Computed values

Within r2SCAN, SrLa3Cr2Ru2O12 (Pmc21) is found to have a largest local moment of 2.33 μ_B, a magnetization of 0.15 T, an absolute DOS spin polarization at E_F of 100 % and an energetic preference for ferromagnetism over the lowest-lying alternative ordering of -36 meV per magnetic atom.

MnScSi (P-62m) was studied in r2SCAN, where its largest local moment equals 3.39 μ_B, its magnetization equals 0.00 T, its absolute DOS spin polarization at E_F equals 0.00 % and its energetic preference for ferromagnetism over the lowest-lying alternative ordering equals -71 meV per magnetic atom.

Within r2SCAN, RuCo3 (P-6m2) is found to have a largest local moment of 1.94 μ_B, a magnetization of 0.00 T, an absolute DOS spin polarization at E_F of 0.00 % and an energetic preference for ferromagnetism over the lowest-lying alternative ordering of -24 meV per magnetic atom.

Within r2SCAN+U+rVV10, Ni12O13 (C2/m) is found to have a largest local moment of 1.72 μ_B, a magnetization of 0.00 T, an absolute DOS spin polarization at E_F of 0.00 % and an energetic preference for ferromagnetism over the lowest-lying alternative ordering of -88 meV per magnetic atom.

Within r2SCAN, AlVO3 (R3c) is found to have a largest local moment of 1.54 μ_B, a magnetization of 0.50 T and an energetic preference for ferromagnetism over the lowest-lying alternative ordering of 11 meV per magnetic atom.

FeLiAsO3 (P1) was studied in r2SCAN+U, where its largest local moment equals 3.43 μ_B, its magnetization equals 0.00 T and its energetic preference for ferromagnetism over the lowest-lying alternative ordering equals -4.9 meV per magnetic atom.

Within r2SCAN, Sn11Pd12ZrY12 (Amm2) (remark: the magnetic order is undecided) is found to have a largest local moment of 0.11 μ_B, a magnetization of 0.01 T and an absolute DOS spin polarization at E_F of 6 %.

V6GeSi (Pm-3) was studied in r2SCAN (remark: the magnetic order is undecided), where its largest local moment equals 0.16 μ_B, its magnetization equals 0.15 T, its absolute DOS spin polarization at E_F equals 43 % and its energetic preference for ferromagnetism over the lowest-lying alternative ordering equals 4 meV per magnetic atom.

VNb4S4 (C2/m) was studied in r2SCAN, where its largest local moment equals 1.61 μ_B, its magnetization equals 0.00 T, its absolute DOS spin polarization at E_F equals 0.00 % and its energetic preference for ferromagnetism over the lowest-lying alternative ordering equals -102 meV per magnetic atom.

Al3CuO6 (R3) was studied in r2SCAN, where its largest local moment equals 0.98 μ_B, its magnetization equals 0.00 T and its energetic preference for ferromagnetism over the lowest-lying alternative ordering equals -30 meV per magnetic atom.

Within r2SCAN, Co4Mn2BaAs4 (I4/mmm) is found to have a largest local moment of 3.81 μ_B, a magnetization of 0.00 T, an absolute DOS spin polarization at E_F of 0.00 % and an energetic preference for ferromagnetism over the lowest-lying alternative ordering of -83 meV per magnetic atom.

Within r2SCAN, Al3NiCo4Fe2 (R-3m) is found to have a largest local moment of 3.01 μ_B, a magnetization of 1.12 T, an absolute DOS spin polarization at E_F of 97 % and an energetic preference for ferromagnetism over the lowest-lying alternative ordering of 25.5 meV per magnetic atom.

Within r2SCAN+U, Co8WO32S7 (Cmm2) is found to have a largest local moment of 2.62 μ_B, a magnetization of 0.00 T and an energetic preference for ferromagnetism over the lowest-lying alternative ordering of -6 meV per magnetic atom.

MoNbO4 (Pbcn) was studied in r2SCAN, where its largest local moment equals 0.88 μ_B and its magnetization equals 0.00 T.

Within r2SCAN+rVV10, GdBi30CrSe40S8 (P1) (remark: the magnetic order is undecided) is found to have a largest local moment of 6.98 μ_B, a magnetization of 0.05 T and an energetic preference for ferromagnetism over the lowest-lying alternative ordering of 0.0 meV per magnetic atom.

ZnRh2Te (I4/mmm) was studied in r2SCAN, where its largest local moment equals 0.34 μ_B, its magnetization equals 0.14 T, its absolute DOS spin polarization at E_F equals 15 % and its energetic preference for ferromagnetism over the lowest-lying alternative ordering equals 9 meV per magnetic atom.

Within r2SCAN, GaNiFe6N (F-43m) is found to have a largest local moment of 2.56 μ_B, a magnetization of 1.87 T and an absolute DOS spin polarization at E_F of 66 %.

NaMg7GeV15O32 (P1) was studied in r2SCAN+U, where its largest local moment equals 1.51 μ_B, its magnetization equals 0.04 T and its energetic preference for ferromagnetism over the lowest-lying alternative ordering equals -18 meV per magnetic atom.

Within r2SCAN+U, Ru3CsO6 (P21/m) is found to have a largest local moment of 1.25 μ_B, a magnetization of 0.00 T and an energetic preference for ferromagnetism over the lowest-lying alternative ordering of -18 meV per magnetic atom.

Within r2SCAN+rVV10, LiGe10MoTe8Se4 (P3m1) (remark: the magnetic order is undecided) is found to have a largest local moment of 2.21 μ_B, a magnetization of 0.06 T and an energetic preference for ferromagnetism over the lowest-lying alternative ordering of 0.0 meV per magnetic atom.

Within HSE06, NaMn15Se15At (C2) is found to have a largest local moment of 4.40 μ_B, a magnetization of 0.00 T and an energetic preference for ferromagnetism over the lowest-lying alternative ordering of -84 meV per magnetic atom.

W9Ti2CsSi22N44 (Pm) was studied in r2SCAN, where its largest local moment equals 0.12 μ_B, its magnetization equals 0.01 T and its absolute DOS spin polarization at E_F equals 10 %.

Ir3Co7 (Amm2) was studied in r2SCAN, where its largest local moment equals 2.09 μ_B, its magnetization equals 1.45 T, its absolute DOS spin polarization at E_F equals 50 % and its energetic preference for ferromagnetism over the lowest-lying alternative ordering equals 12 meV per magnetic atom.

CoN (F-43m) was studied in r2SCAN, where its largest local moment equals 1.12 μ_B, its magnetization equals 0.00 T, its absolute DOS spin polarization at E_F equals 0.00 % and its energetic preference for ferromagnetism over the lowest-lying alternative ordering equals -28.5 meV per magnetic atom.